Simulation summary

Formula, Case, Method, Length of the H–P bond at the defect center in a supercell of 64 lattice sites with single-k-point sampling [Å]
ZB indium monophosphide, "Cd_In-H_i, charge state 0, C_3v symmetry", RPBE at r²SCAN's lattice, 1.420